According to rev-vdW-DF2, the surface step CHCCHCHCHCHO* + O* → CHCCHCCHCHO* + OH* on the (0001) face of ruthenium has a d_TS(C-H), breaking bond of 1.54 angstrom, a forming H-O bond distance at the TS of 1.31 angstrom, a rigid-slab imaginary frequency at the first-order saddle point, given as a positive number of 1654 cm-1, a net adsorbate charge at the transition state from Bader analysis of -1.86 e and a ΔE_ZPE‡ for the forward reaction of -0.15 eV.
According to rev-vdW-DF2, the surface step CH2* + O* → CH* + OH* on the (111) face of iridium has a d_TS(C-H), breaking bond of 1.25 angstrom, a forming H-O bond distance at the TS of 1.43 angstrom, a rigid-slab imaginary frequency at the first-order saddle point, given as a positive number of 1057 cm-1, a net adsorbate charge at the transition state from Bader analysis of -0.79 e and a ΔE_ZPE‡ for the forward reaction of -0.15 eV.
At the rev-vdW-DF2 level, the surface reaction CH3CH2CH2C_ads → CH3CH2CHC_ads + H_ads on single-crystal Rh(111) shows a d_TS(C-H), breaking bond of 1.59 angstrom, a rigid-slab imaginary frequency at the first-order saddle point, given as a positive number of 831 cm-1, a net adsorbate charge at the transition state from Bader analysis of -0.20 e and a ΔE_ZPE‡ for the forward reaction of -0.14 eV.
At the rev-vdW-DF2 level, the reaction Mo(N(CH3)2)* → Mo(CH3NCH2)* + H* on Mo(111) (remark: the barrier may be too low, as DFT didn't follow the whole path) shows a d_TS(C-H), breaking bond of 1.56 angstrom, a rigid-slab imaginary frequency at the first-order saddle point, given as a positive number of 952 cm-1, a net adsorbate charge at the transition state from Bader analysis of -0.33 e and a ΔE_ZPE‡ for the forward reaction of -0.14 eV.
At the rev-vdW-DF2 level, the surface reaction CH3CH2CH2CH_ads → CH3CH2CH2C_ads + H_ads on single-crystal Co(0001) shows a d_TS(C-H), breaking bond of 1.50 angstrom, a rigid-slab imaginary frequency at the first-order saddle point, given as a positive number of 615 cm-1, a net adsorbate charge at the transition state from Bader analysis of -0.42 e and a ΔE_ZPE‡ for the forward reaction of -0.09 eV.
At the rev-vdW-DF2 level, C2H4* dissociation to CH2CH* + H* over the Ru/Si-terminated CsCl-type RuSi(110) slab shows a d_TS(C-H), breaking bond of 1.70 angstrom, a rigid-slab imaginary frequency at the first-order saddle point, given as a positive number of 626 cm-1, a net adsorbate charge at the transition state from Bader analysis of -0.36 e and a ΔE_ZPE‡ for the forward reaction of -0.16 eV.
According to rev-vdW-DF2, the loss of one H atom from adsorbed C2H5 to the Ni/Si-terminated NiSi(111) surface, leaving CH3CH* and H* (remark: the barrier may be too low, as DFT didn't follow the whole path) has a d_TS(C-H), breaking bond of 1.87 angstrom, a rigid-slab imaginary frequency at the first-order saddle point, given as a positive number of 587 cm-1, a net adsorbate charge at the transition state from Bader analysis of -0.94 e and a ΔE_ZPE‡ for the forward reaction of -0.16 eV.
According to rev-vdW-DF2, the surface reaction CH3NHCH_ads → CH3NHC_ads + H_ads on single-crystal Ni(111) has a d_TS(C-H), breaking bond of 1.52 angstrom, a rigid-slab imaginary frequency at the first-order saddle point, given as a positive number of 664 cm-1, a net adsorbate charge at the transition state from Bader analysis of -0.16 e and a ΔE_ZPE‡ for the forward reaction of -0.14 eV.
According to rev-vdW-DF2, the surface reaction CH3N(CH2)CHC(CH2)O_ads → CH2N(CH2)CHC(CH2)O_ads + H_ads on single-crystal Cu(111) has a d_TS(C-H), breaking bond of 1.87 angstrom, a rigid-slab imaginary frequency at the first-order saddle point, given as a positive number of 714 cm-1, a net adsorbate charge at the transition state from Bader analysis of -0.80 e and a ΔE_ZPE‡ for the forward reaction of -0.18 eV.
At the rev-vdW-DF2 level, the reaction CH3C(CH2)CH2* → tmm* + H* on Al-terminated RuAl(100) (tmm: trimethylenemethane) shows a d_TS(C-H), breaking bond of 1.55 angstrom, a rigid-slab imaginary frequency at the first-order saddle point, given as a positive number of 1230 cm-1, a net adsorbate charge at the transition state from Bader analysis of -1.42 e and a ΔE_ZPE‡ for the forward reaction of -0.17 eV.
According to rev-vdW-DF2, the H-elimination step cyclo[CH(CH2CH3)CH2CH2CH2CH2]* → cyclo[C(CH2CH3)CH2CH2CH2CH2]* + H* on a NiAl(110) slab with Al/Ni termination (remark: the barrier may be too low, as DFT didn't follow the whole path) has a d_TS(C-H), breaking bond of 2.35 angstrom, a rigid-slab imaginary frequency at the first-order saddle point, given as a positive number of 43 cm-1, a net adsorbate charge at the transition state from Bader analysis of -0.26 e and a ΔE_ZPE‡ for the forward reaction of -0.26 eV.
According to rev-vdW-DF2, the loss of one H atom from adsorbed CH3CH2CH to the N/Ti-terminated TiN(100) surface, leaving CH3CH2C* and H* has a d_TS(C-H), breaking bond of 2.03 angstrom, a rigid-slab imaginary frequency at the first-order saddle point, given as a positive number of 360 cm-1, a net adsorbate charge at the transition state from Bader analysis of -0.36 e and a ΔE_ZPE‡ for the forward reaction of -0.15 eV.